Computed values

free-standing (112) slab of tetragonal (P42/nmc) ZrO₂ with 16 cation layers, Miller indices referred to a 3.6 × 3.6 × 5.2 Å cell, clean surface
functional: one-shot HSE06 on r2SCAN+rVV10 orbitals and geometries
remark: not checked against measurements; it may have no barrier to the lower form; only metastable
surface energy σ (mean of both faces): 1.53 J m⁻²
excess energy over the monoclinic bulk crystal (space group P21/c): 318.0 meV per cation

amorphous mixed oxide of indium, gallium and zinc in the atomic proportions 10:1:1, O atom (bonded to 3 In and 1 Ga; to 4 In without the defect; 1.72 Å from the defect) at an O vacancy (charge +2; the missing O was bonded to 2 In and 1 Ga; nearest metals Ga at 1.3 Å, In at 2.4 Å, In at 2.5 Å, Zn at 2.9 Å and In at 3.3 Å)
functional: HSE06 on r2SCAN geometries
remark: such values missed their lab check; a learned potential made the glass; includes a lasting rearrangement of the glass
¹⁷O quadrupolar coupling constant C_Q: 3.93 MHz

rhombohedral LaAlO₃, Vac(La) center, spin magnetic moments of 4 and 3 μB in charge states +1 and 0, respectively
functional: HISS
remark: the spin is unsure; from an extrapolated curve; such values missed their lab check
reorganization energy in charge state +1, from the optimized geometry of charge state 0: 1.25 eV
S_HR in charge state +1, from the geometry of charge state 0: 37

zinc blende SiGe, Vac(Ge)–Vac(Ge) center, alloy with ordered site occupancy, spin-only moment 0 μ_B at charge state 0, 1 μ_B at charge state -1
functional: DD-r2SCAN
remark: the same atoms are lower as another defect; the spin is unsure; may be a broken-symmetry spin state; such values missed their lab check
classical (Franck-Condon) emission energy for radiative electron capture at charge 0: 0.49 eV
vertical absorption energy for exciting an electron from the defect at charge -1 to the conduction band: 0.85 eV
vertical photoluminescence energy for hole capture at charge -1: 0.24 eV
vertical absorption energy for exciting a valence band electron to the defect at charge 0: 0.61 eV